Task: estimate the rev-vdW-DF2 result for the reaction OH* → H* + O* on Co/Si-terminated CoSi2(110).
Answer: d(O–H) at the transition state for the bond being cleaved 1.30 Å, abs(ν<sub>imag</sub>) at the TS, rigid slab 1501 cm-1, net Bader charge on the adsorbate in the activated complex -1.21 e and zero-point energy correction to the forward activation energy -0.16 eV

Task: estimate the DFT-r2SCAN result for diffusion of interstitial titanium in trigonal C1 Ta2 in P-3m1, #164.
Answer: Bader charge of Ti in the lowest-energy configuration 0.12 e, magnetic moment of the titanium atom in the minimum-energy configuration 0 Bohr magnetons, defect relaxation volume in the ground state 19.1 Å³, d<sub>min</sub>(Ti-Ta) in the lowest-energy configuration 2.39 Å and d<sub>min</sub>(Ti-C) in the lowest-energy configuration 2.39 Å

Task: estimate the DFT-PBEsol result for C diffusion along the coincidence interface between Rh (111) and Ti (0001) (matched at 16:13 surface cells, rotated by 13.9°, Ti strained by 1.6% and 1.6%) (remark: the same calculation in r2SCAN missed its lab check; an idealized interface; metastable, as the host can rebuild around the defect; the defect probably lies lower away from the interface).
Answer: diffusion activation energy along [-101], including any defect formation 0.72 eV, diffusion activation energy along [1-21], including any defect formation 0.72 eV, activation energy in the easiest direction minus the bulk value -1.10 eV and ΔQ + E<sub>seg</sub> for the direction of lowest activation energy, with ΔQ = Q<sub>gb</sub> − Q<sub>bulk</sub> -1.72 eV

Q: What does r²SCAN on r²SCAN+rVV10 geometries give for an N atom (in a molecule with no bond to the surface; bonded to 2 C and Zr; accepting an H bond from N; one of 4 alike) of intact adsorbed Zr(NMe2)4 on β-Si3N4(0001) with 6.0 NH2 and 6.0 NH per nm² (coverage 0.67 per nm²)?
A: The ground-state q<sub>Bader</sub>(N) is -1.31 e, the Bader charge of N with the core hole (hole charge included) is -1.21 e, the increase in the adsorbate's Bader electron population with the core hole (an overestimate of the charge transfer) is 0.07 and the CLS_max − CLS_min for N 1s over like atoms (initial state) is 0.43 eV.

Task: estimate the r²SCAN+rVV10 result for an unsupported 8-cation-layer HfO<sub>2</sub> (112) slab cleaved from the tetragonal P42/nmc phase (indexed on a 3.6 × 3.6 × 5.2 Å cell, at +3% biaxial strain, bare) (remark: not checked against measurements; it may have no barrier to the lower form; only metastable).
Answer: average bond length of 3-fold coordinated surface O 2.11 Å and ⟨q<sub>Bader</sub>⟩ of surface O_3c -1.33 e

Task: estimate the DFT-PBEsol result for the band of the O-H stretch of hydrogen-bonded OH bonded to Si (the lower in wavenumber of 2 such; one mode per cell) at the reacting site after the step O-H* + SiMe3(OEt) → O-SiMe2(OEt)* + CH4 on hydroxylated α-cristobalite SiO<sub>2</sub>(101) (single silanols, 4.9 OH/nm²) (1.6 nm² cell) (remark: not checked against measurements; the product may have lower forms; rough, from few k-points).
Answer: IR intensity per cell summed over both in-plane directions 1000 km/mol

Task: estimate the r²SCAN+rVV10 result for the band of the antisymmetric deformation of CH3 bonded to N (mixed with the antisymmetric deformation of CH3 bonded to Si; the lower in wavenumber of 2 such; 2 modes per cell) at the reacting site after the step SiMe3(NMe2) → SiMe3* + NMe2* on clean Ag(111) surface (1.2 nm² cell) (remark: not checked against measurements; the product may have lower forms).
Answer: infrared intensity I<sub>⊥</sub> (per cell, field perpendicular to the surface plane) 0.7 km/mol

Task: estimate the transition-state theory on HSE06-D3(BJ)//r²SCAN+rVV10 result for the reaction GeH3SiH3(g) → GeH2SiH3* + H* (dissociative adsorption) at neighbouring atoms of two dimers in one row (bare Si and bare Si) on H-terminated Si(001)-(2×1) except at the reaction site (2.36 nm² cell) (remark: r2SCAN+rVV10 missed its lab check on barriers).
Answer: log₁₀ of the rate of crossing the barrier from the gas, per free site, in s⁻¹, at p = 1 Torr and T = 600 °C 4.1, log₁₀ of the rate of crossing the barrier from the gas, per free site, in s⁻¹, at p = 1 Torr and T = 800 °C 3.7, log₁₀ of the rate of crossing the barrier from the gas, per free site, in s⁻¹, at p = 1 Torr and T = 1000 °C 3.4, base-10 logarithm of the rate constant (s⁻¹) at 400 °C, with the adsorbed state as the initial state 11.7, base-10 logarithm of the rate constant (s⁻¹) at 600 °C, with the adsorbed state as the initial state 11.9 and base-10 logarithm of the rate constant (s⁻¹) at 800 °C, with the adsorbed state as the initial state 12.0

Q: What does LAK on r²SCAN geometries give for a hydroxyl's O at interstitial H (charge -1; with two electrons trapped on metals) in amorphous InGaZnO4 of low density (5.24 g/cm³) (remark: such values missed their lab check; a learned potential made the glass; some sites may ionize in a larger cell; some sites aren't minima in HSE06; most sites include a lasting rearrangement of the glass; most sites are probably less stable than at charge +1)?
A: The average absolute ¹⁷O quadrupole coupling constant C_Q for 34 sites is 6.30 MHz, the smallest absolute ¹⁷O NQCC (C_Q) of 34 oxygen sites is 4.29 MHz, the upper end of the range of ¹⁷O C_Q magnitudes across 34 sites is 7.51 MHz and the 1σ spread in the magnitude of C_Q(¹⁷O) across 34 sites is 0.89 MHz.

Q: What does DFT-r2SCAN give for diffusion of interstitial iron in rock-salt MgO (path: the lowest for long-range travel, charge 0) (remark: a rival form or path lies close; not checked against measurements)?
A: The migration volume (positive if pressure raises the barrier) is -1.1 Å³.

Q: What does DFT-r2SCAN give for an O atom (bonded to 2 In and 1 Zn; 2.69 Å from the defect) at an O vacancy with one H 2.5 Å away (charge -1; as H on metal; the missing O was bonded to 4 In; the metals nearest to the vacant site are In at 1.6 Å, In at 1.9 Å, In at 2.4 Å, In at 2.6 Å and Zn at 3.6 Å) in a-InZnO (In:Zn = 2:1) (remark: not checked against measurements; a learned potential made the glass; it may ionize in a larger cell; metals trap two of the electrons, and in HSE06 such forms are almost never as stable as charge +1; without the cell's charged background, about 0.2 eV higher per unit of positive charge; with the core hole its sign may differ)?
A: The O 1s binding energy shift without final-state effects, relative to the O average in the defect-free film is -0.44 eV and the initial-state chemical shift of the O 1s XPS binding energy from the same atom's defect-free value is -0.26 eV.

Task: estimate the r²SCAN+rVV10 result for wurtzite ZnO with Li on 8.33% of the cation sites and Y on 8.33% of the cation sites (stress-free, one quasi-random Zn40Li4Y4O48 cell) (remark: not checked against measurements).
Answer: electromechanical coupling coefficient k_t² 14.4 %

Task: estimate the HSE06 on r²SCAN geometries result for a Zn atom (bonded to 4 O; 3.86 Å from the defect) at interstitial H (charge -1; as a hydroxyl; nearest metals Zn at 2.4 Å, Zn at 2.5 Å, Zn at 2.7 Å, Zn at 2.8 Å and In at 2.8 Å) in a-InZnO (In:Zn = 1:5) (remark: such values missed their lab check; a learned potential made the glass; it may ionize in a larger cell; metals trap two of the electrons, and in HSE06 such forms are almost never as stable as charge +1; includes a lasting rearrangement of the glass).
Answer: ⁶⁷Zn quadrupole coupling C_Q (eQV_zz/h) 19.4 MHz

Task: estimate the rev-vdW-DF2 result for the splitting of surface-bound Si<sub>2</sub>H<sub>6</sub> into 2 surface-bound SiH<sub>3</sub> fragments on molybdenum(110) with a pre-existing chlorine coverage of 8.9 atoms per nm² (1.12 nm² cell) (remark: this method missed its lab check on clean surfaces' barriers; the layer rearranges into a higher form than its reference, and a lower one may exist; any barrier to entering the layer is left out; only an estimate, as no saddle converged).
Answer: transition-state energy referenced to the vapor-phase reactant 1.02 eV

Q: What does DFT-r2SCAN give for an O atom (bonded to 2 In and 1 Ga; 3.21 Å from the defect) at an O vacancy with one H 4.3 Å away (charge -1; as H on metal; the missing O was bonded to 2 In and 2 Zn; the metals nearest to the vacant site are In at 1.7 Å, Zn at 1.9 Å, Zn at 2.0 Å, Zn at 2.6 Å and Zn at 3.3 Å) in amorphous indium gallium zinc oxide with an atomic ratio of In:Ga:Zn = 1:1:2 (remark: such values missed their lab check; a learned potential made the glass; it may ionize in a larger cell; metals trap two of the electrons, and in HSE06 such forms are almost never as stable as charge +1; includes a lasting rearrangement of the glass)?
A: The nuclear quadrupole coupling constant C_Q of ¹⁷O is 3.18 MHz and the quadrupolar asymmetry parameter η<sub>Q</sub> is 0.81.

Task: estimate the DFT-PBEsol result for Sn2 cluster adsorbed on clean TaC(100) (lowest form found, unreacted with the surface) (remark: the same calculation in r2SCAN+rVV10 missed its lab check).
Answer: E<sub>b</sub>/n relative to isolated adatoms (positive = attractive) 0.08 eV and dissociation energy for loss of one atom as an isolated adatom 0.16 eV

Task: estimate the r²SCAN+rVV10 result for an m-ZrO<sub>2</sub> (-111) slab in vacuum (P21/c, 6 cation layers) (with 2 H2O taken up on each face, doped with 1 Ge for Zr per 44 Å² cell, dopants in the outermost cation layer) (remark: not checked against measurements; sensitive to the arrangement of H).
Answer: Δ(E<sub>vac</sub>,near − E<sub>vac</sub>,far) on doping (faces near to and far from the dopants) -0.42 eV

Task: estimate the transition-state theory with Eckart tunneling on ωB97M-V//ωB97X-D3(BJ) result for the gas-phase abstraction Ir(acac)3 + CH3 → Ir(CH3C(O)CHC(CH2)O)(acac)2 + CH4 (acac: acetylacetonate) (remark: not checked against measurements).
Answer: log10 of the high-pressure-limit rate constant (cm³ molecule⁻¹ s⁻¹) at 100 °C -17.8, log10 of the high-pressure-limit rate constant (cm³ molecule⁻¹ s⁻¹) at 200 °C -16.9, log10 of the high-pressure-limit rate constant (cm³ molecule⁻¹ s⁻¹) at 300 °C -16.2 and log10 of the high-pressure-limit rate constant (cm³ molecule⁻¹ s⁻¹) at 400 °C -15.7

Task: estimate the ωB97M-V/SMD//B3LYP-D4 result for the first intermediate (IM1) of the aqueous Si(OH)F<sub>2</sub>-OSiH<sub>3</sub> + HF reaction (Si–O cleavage, SiO<sub>2</sub> cluster model) (6 further explicit waters, etchant at 1 mol/L, associative path; at this point: adduct).
Answer: Wiberg bond order (WBO) of the silicon–oxygen bond to the leaving group 0.66, IAO charge on the central Si atom 2.00 e and IAO-derived partial atomic charge on the O being displaced -1.01 e

Q: What does rev-vdW-DF2 give for the reaction ZrCpCl3* + AlI2* → ZrCpCl2* + AlClI2* on Al-terminated D023-ZrAl3(110) (remark: this method missed its lab check)?
A: The energy barrier measured from the isolated adsorbed reactants is 0.24 eV.

Q: What does DFT-r2SCAN give for germanium incorporated on the zinc sublattice in zinc-blende ZnSe (charge 0, atom: Se with 3 Zn at 2.44 Å and 1 Ge at 2.67 Å, 2.7 Å from the defect)?
A: The Se Bader charge q (ground state) is -0.80 e and the defect-induced change in the Bader charge on selenium is 0.01 e.

Q: What does r²SCAN+rVV10 give for a surface N atom (bonded to 5 Ti, and to Si of the adsorbate; 0.3 Å above the adsorbate-free surface's top heavy atom) beside intact adsorbed Si(OEt)4 on clean TiN(100) slab (coverage 0.86 per nm²)?
A: The smallest bonded N–Ti distance is 2.21 Å, the d<sub>max</sub>(N–Ti) is 2.43 Å and the N–Si bond length to the adsorbate is 1.82 Å.

Task: estimate the DFT-r2SCAN result for Mg-Zr co-doped wurtzite AlN with 16.7% Mg and 16.7% Zr on the cation sites ((0001) film at -1% biaxial strain, one quasi-random Al32Mg8Zr8N48 cell, lowest unconstrained path found for polarization reversal in 48 formula units) (remark: not checked against measurements).
Answer: activation barrier for ferroelectric switching 62.7 meV per formula unit

Q: What does r²SCAN+rVV10//rev-vdW-DF2 give for the surface reaction HCHO_ads → HCO_ads + H_ads on Ir(111) with 7.8 × 10¹⁴ cm⁻² of preadsorbed Cl (1.03 nm² cell) (remark: not checked against measurements; the layer rearranges into a higher form than its reference, and a lower one may exist; an adsorbed state may be short-lived; the search may have missed a lower arrangement of the layer)?
A: The ΔE<sub>rxn</sub> (species adsorbed separately) is -0.21 eV.